Computed values

hybrid DFT (HSE06) gives extra F atom at an interstitial site near the amorphous HfO2/amorphous In3GaZn2O8 interface (0.6 Å into the amorphous HfO2 from interface 2, bonded to 1 Hf at charge +1, bonded to 2 Hf at charge -1, Fermi level at the VBM of amorphous In3GaZn2O8, against F2 molecules) (remark: one site in one model; not converged with the cell's size; not checked against measurements) a formation energy of the +1 charge state of -2.45 eV.

r2SCAN+rVV10 gives polar orthorhombic (Pca21) HfO2 with Al on 6.25% of the cation sites and W on 3.12% of the cation sites (stress-free, one quasi-random Hf29Al2WO64 cell, single domain, axis 1 the long one and 3 along the polarization as counted from fluorite) (remark: not checked against measurements) a piezoelectric stress constant e33 of -1.72 C m⁻², a piezoelectric stress constant e31 of -2.59 C m⁻², a piezoelectric stress constant e32 of -1.80 C m⁻², a piezoelectric stress constant e15 of -0.44 C m⁻² and a piezoelectric stress constant e24 of 0.67 C m⁻².

r2SCAN+rVV10//rev-vdW-DF2 predicts that the step in which adsorbed Ir(CH2CHCH2)(CO)3 and adsorbed O react to give adsorbed Ir(CH2CHCH2)(CO)2 and adsorbed CO2 on Ir(211) (remark: the same calculation in rev-vdW-DF2 missed its lab check) has an activation barrier with respect to the separately adsorbed reactants of 0.69 eV.

binary-encounter-Bethe (BEB) theory on G0W0 levels//ωB97X-D3(BJ) predicts that gaseous CBrI2 (name: bromodiiodomethyl radical) (remark: this method missed its lab check) has a peak electron-impact TICS of 17.3 Å².

DFT (r2SCAN) predicts that Ga on Sb's site in zinc-blende GaSb (F-43m) (charge -2, atom: Sb with 4 Ga at 2.64 to 2.69 Å, 4.3 Å from the defect) has a net Bader charge on Sb in the ground state of -0.33 e and a Δq_Bader(Sb) relative to the pristine bulk of -0.02 e.

HSE06 on r2SCAN geometries gives an O atom (bonded to 2 Ga and 1 Zn; 3.03 Å from the defect) at interstitial H (charge +1; as a hydroxyl; nearest metals Ga at 2.3 Å, Ga at 2.4 Å, Zn at 2.5 Å, Zn at 2.6 Å and Ga at 3.1 Å) in amorphous phase of In-Ga-Zn-O with 1:4:1 cation stoichiometry (remark: such values missed their lab check; a learned potential made the glass; the sign means little, as η is near 1) a ¹⁷O quadrupole coupling constant (C_Q) of -5.10 MHz.

r2SCAN on HSE06 geometries predicts that a substitutional Sr impurity at the Hf site next to a substitutional Y impurity at the Hf site (SrHf–YHf) in HZO (#7) (polar orthorhombic phase, Hf and Zr in alternate (001) planes, charge 0, spin 1/2, about C1 symmetry, nucleus: O with 2 Zr at 2.11 to 2.13 Å, 1 O at 2.30 Å and 1 Sr at 2.45 Å, with the most spin) (remark: a lower, rearranged state exists) has an electric quadrupole interaction constant eQV_zz/h of O-17 of -10.4 MHz and an integrated spin magnetization in the atom's Voronoi volume of 0.620 electrons.

r2SCAN+rVV10 predicts that GaEt3 adsorbed on fluorinated monoclinic ZrO2(-111), with 18.0 F per nm² (coverage 0.75 per nm², intact) (remark: the surface is metastable, as it has a lower form) has a length of the shortest adsorbate-to-surface H-Zr bond of 2.48 angstrom, a largest-magnitude change in Ga-C bond length on adsorption (signed) of 0.036 angstrom and a largest-magnitude change in C-H bond length on adsorption (signed) of 0.011 angstrom.